Computed values

Al2CoCu (P4/mmm), (110) slab, 6.1-Å-thick slab
functional: PBE
DOS near EF (about ±0.2 eV): 0.558 states/eV per atom
spin polarisation of the electronic states near the Fermi level: -13.84 %

Bi3SbTe6, neutral Vac_Te (site 5 of 6) in a sheet, 20-atom simulation cell, with respect to the elemental phases
functional: PBEsol
formation energy E_f: 1.27 eV